Simulation summary

bixbyite In2O3 [Ia-3], Os on In's site, charge +1, spin 1, on the In site with 6 O at a mean 2.18 Å, about Ci symmetry, nucleus: In with 6 O at 2.12 to 2.29 Å, 3.36 Å from the atom with the most spin, mean of 2 alike by r²SCAN on HSE06 geometries (remark: the isotropic part lacks core polarization) -> A_iso(¹¹⁵In) 125 MHz, anisotropic ¹¹⁵In hyperfine interaction constant b (A∥ = a + 2b) 3.35 MHz